DFT results

Compound & Symmetry & Case & Functional & Remark & Result \\
\hline
tetragonal Zr4RuRh & P4/mmm, tetragonal & - & PET-OMat-S (machine-learned potential) & - & lowest optical phonon at the zone centre (negative if imaginary) 65.39 cm⁻¹ \\
LiAg2TaSe4 & I-4 & -3% uniaxial strain along [100] & GLLB-SC & doubtful & hole mass (harmonic mean over directions) 0.976 m_e \\
BSe & P63/mmc & - & rev-vdW-DF2 & - & volume 13.5 Å³ per atom \\
tetragonal Mg3MnN2O & P4/mmm, tetragonal & - & r²SCAN & - & transverse speed of sound in a polycrystal 5.054 km/s; elastic Debye temperature 749.4 K \\